gaseous CrO2(NH2)2 (name: diamidodioxochromium) was studied in ωB97X-D3(BJ) (remark: a structure keeps a stray imaginary mode), where its ZPE correction equals 1.579 eV.
Within HSE, an arsenic atom occupying an oxygen lattice site in monoclinic zirconium(IV) oxide (P2₁/c, no. 14) (charge +2, spin 1/2, on the O site with 3 Zr at a mean 2.09 Å, about C1 symmetry, nucleus: As with 1 O at 1.90 Å and 3 Zr at 2.58 to 2.86 Å, part of the defect and with the most spin) (remark: this charge is never the stable one) is found to have a CQ(⁷⁵As) of -364 MHz, an EFG asymmetry parameter η of 0.78, a net spin within the atom's Voronoi cell of 0.516 electrons, a net s-electron spin within the atom's projector augmented-wave sphere of 0.013 electrons, an atomic p spin population ρp (PAW sphere) of 0.292 electrons and an integrated d spin density inside the atomic PAW sphere of 0.010 electrons.